First-principles data

Within GGA-PBEsol, rhombohedral PbCdTe₂ in R3̄m is found to have a density of states within about 0.2 eV of the Fermi level of 0.139 states/eV per atom.
A (112̄0) slab of trigonal In₄As₃Sb in P3m1 (11.1 Å film) was studied in HSE, where its theoretical band gap equals 1.1 eV.